DFT results

Cu4SiGeSe6 in Cm, #8 by revTPSS (remark: doubtful: it includes the strain energy of another functional's geometry) => ΔE_mix vs. Imm2 Cu2GeSe3 and Imm2 Cu2SiSe3 -1.747 meV per atom